scalar-relativistic r2SCAN run on Sc–Re pair (neutral atoms, isolated), lowest electronic state found finished: energy of the highest occupied orbital at an internuclear distance of 0.3 Å = -3.73 eV, energy of the highest occupied orbital at an internuclear distance of 0.35 Å = -4.62 eV, energy of the highest occupied orbital at an internuclear distance of 0.4 Å = -4.47 eV, energy of the highest occupied orbital at an internuclear distance of 0.45 Å = -4.34 eV, energy of the highest occupied orbital at an internuclear distance of 0.5 Å = -4.17 eV, energy of the highest occupied orbital at an internuclear distance of 0.6 Å = -4.06 eV
r2SCAN on HSE06 geometries run on quartz (silica) in P3_221, Na interstitial (Na_i), charge 0, spin 1/2, about C1 symmetry, nucleus: O with 2 Si at 1.60 to 1.61 Å, 3.73 Å from the atom with the most spin (remark: this charge is never the stable one; in a test radical the isotropic part was over 25% off the all-electron value) finished: ¹⁷O A_iso = -13.5 MHz, anisotropic part b of the ¹⁷O hyperfine interaction (A∥ = a_iso + 2b) = -1.14 MHz
LAK on r2SCAN geometries run on amorphous InGaZnO_x (In/Ga/Zn molar ratio 1/1/2), Ga atom (bonded to 4 O; 3.40 Å from the defect) at an O vacancy (charge +2; the missing O was bonded to 1 In and 3 Zn; nearest metals In at 2.1 Å, Zn at 2.3 Å, Zn at 2.5 Å, Zn at 2.8 Å and Ga at 3.4 Å) (remark: such values missed their lab check; a learned potential made the glass) finished: ⁷¹Ga C_Q = -9.3 MHz
PW6B95-D3(BJ)//ωB97X-D3(BJ) run on HfI4 + Al(CH3)3 → Hf(CH3)I3 + Al(CH3)2I (gas-phase ligand exchange) (remark: not checked against measurements) finished: molar reaction enthalpy Δ_rH at T = 298 K = 17.6 kJ mol⁻¹
r2SCAN+rVV10 run on clean Si(001)-2×1, reaction AsH3(g) → AsH2* + H* (dissociative adsorption) at facing atoms of two dimer rows (bare Si and bare Si), 2.36 nm² cell finished: ZPE(TS) − ZPE(adsorbed state) = -0.10 eV, change in the transition-state energy on including ZPE, versus separated reactants = -0.03 eV, change in zero-point energy on adsorption, before reaction = 0.07 eV
r2SCAN+rVV10 run on substrate-free Hf0.5Zr0.5O2 film 5 cation layers thick, cut parallel to the (100) plane of the tetragonal P42/nmc crystal, indexed on a 3.6 × 3.6 × 5.2 Å cell, Hf and Zr in alternate planes, bare (remark: not checked against measurements) finished: mean Bader charge of the cations in cation layer 1, counted inward from the surface and averaged over the two faces = 2.61 e, mean Bader charge of the cations in cation layer 2, counted inward from the surface and averaged over the two faces = 2.67 e, mean Bader charge of the cations in cation layer 3, counted inward from the surface and averaged over the two faces = 2.66 e
ωB97M-V//r2SCAN+rVV10 run on H:Si0.5Ge0.5(100)-2×1 (two H per dimer, one on each atom), reaction Si-H* + SiH3(NiPr2) → Si-SiH3* + HNiPr2 (ligand exchange on a hydrogen-ended surface), 1.22 nm² cell (remark: not checked against measurements; a higher saddle may lie on the way; one random arrangement of the alloy) finished: activation barrier relative to the adsorbed state = 1.05 eV, apparent barrier referenced to separated reactants = 0.47 eV, reverse barrier height with respect to an intermediate = 0.92 eV, ΔE‡_overall, largest rise from any state to a subsequent one, desorption step included = 1.05 eV
HSE run on O-vacancy defect near the interface of an amorphous Al2O3 film on amorphous SiO2, 4.5 Å into the amorphous SiO2 from interface 2, at a site bonded to 2 Si (remark: one site in one model) finished: spin-only total magnetic moment of the supercell, charge state +1 = 1 μB, shortest Si-Si distance across the vacancy in charge state +1 = 4.53 angstrom, largest Hirshfeld atomic magnetic moment, on Si, in charge state +1 = 0.68 μB
B2GP-PLYP-D3(BJ)//ωB97X-D3(BJ) run on gas-phase DEA reaction BF3(NH3) + e⁻ → BF2(NH3) + F⁻ (remark: not checked against measurements) finished: thermodynamic threshold (T = 0 K) = 3.97 eV
r2SCAN on r2SCAN+rVV10 geometries run on OSG (SiCOH) with one methyl group per Si atom (modeled as Si22C22O33H66), one N2 molecule, at one cell's lowest site, centred 2.64 Å from the nearest atom of the undisturbed glass, closest contact N to H 2.56 Å (remark: not checked against measurements; the glass is a bond-switching model) finished: E(host + dissolved gas) − E(host) − E(free gas) = -0.01 eV
rev-vdW-DF2 run on a 5-atom Ir cluster on monolayer MoSe2, lowest form found, unreacted with the surface (remark: the same calculation in r2SCAN+rVV10 missed its lab check; rests on an intact structure that is metastable against reacting with the surface) finished: energy per atom to break the cluster up completely into isolated adatoms on the surface = 1.63 eV, reaction energy for cluster(N) → cluster(N−1) + isolated adatom, all adsorbed = 2.77 eV, energy to split into supported clusters of 3 and 2 atoms = 4.13 eV
r²SCAN run on interstitial H atom in the vicinity of the a-HfO2/a-Al2O3 interface, 1.4 Å into the amorphous Al2O3 from interface 2, bonded to 1 O at charge +1, bonded to 2 Hf at charge -1 (remark: one site in one model; not converged with the cell's size; its depth differs with its charge; the same calculation in HSE06 missed its lab check) finished: +1/-1 CTL referenced to the VBM of amorphous HfO2 = 2.46 eV